r2SCAN meta-GGA run on a-InGaZnO4 obtained at a quenching rate of 3 K ps⁻¹, In atom (with a share of the trapped electrons; neighbours O at 2.13, 2.15 and 2.16 Å; nearest metal Ga at 2.60 Å; 2.11 Å from the defect) at an O vacancy holding one H (charge -1; as H on metal; the missing O was bonded to 1 Ga and 3 Zn; nearest metals Zn at 2.0 Å, Ga at 2.0 Å, In at 2.1 Å, Zn at 2.8 Å and Ga at 2.9 Å) (remark: a learned potential made the glass; metals trap two of the electrons, and in HSE06 such forms are almost never as stable as charge +1) finished: defect-induced increase in the s-electron population of the atom's sphere = 0.16
r2SCAN meta-GGA run on amorphous In-Ga-O with In:Ga = 1:1, In atom (with a share of the trapped electrons; neighbours O at 2.14, 2.16, 2.30, 2.31 and 2.38 Å; nearest metal In at 3.02 Å; 3.11 Å from the defect) at interstitial H (charge -1; as a hydroxyl; nearest metals Ga at 2.4 Å, Ga at 2.4 Å, Ga at 2.6 Å, In at 2.9 Å and In at 3.1 Å) (remark: a learned potential made the glass; it may ionize in a larger cell; metals trap two of the electrons, and in HSE06 such forms are almost never as stable as charge +1; includes a lasting rearrangement of the glass) finished: defect-induced increase in the s-electron population of the atom's sphere = 0.06
r2SCAN meta-GGA run on amorphous indium gallium zinc oxide with an atomic ratio of In:Ga:Zn = 1:1:4, Ga atom (with a share of the trapped electrons; neighbours O at 1.89, 1.91 and 1.94 Å; nearest metal Zn at 2.93 Å; 2.48 Å from the defect) at interstitial H (charge -1; as a hydroxyl; nearest metals Ga at 2.5 Å, In at 2.5 Å, In at 2.6 Å, In at 2.7 Å and Zn at 2.8 Å) (remark: a learned potential made the glass; it may ionize in a larger cell; metals trap two of the electrons, and in HSE06 such forms are almost never as stable as charge +1; includes a lasting rearrangement of the glass) finished: defect-induced increase in the s-electron population of the atom's sphere = 0.15
r2SCAN meta-GGA run on amorphous indium gallium zinc oxide with an atomic ratio of In:Ga:Zn = 3:1:1, In atom (with a share of the trapped electrons; neighbours O at 2.16, 2.17, 2.23 and 2.28 Å; nearest metal In at 2.88 Å; 1.66 Å from the defect) at an O vacancy (charge 0; the missing O was bonded to 3 In; nearest metals In at 1.7 Å, In at 1.8 Å, In at 2.2 Å, In at 3.2 Å and Ga at 3.6 Å) (remark: a learned potential made the glass) finished: defect-induced increase in the s-electron population of the atom's sphere = 0.12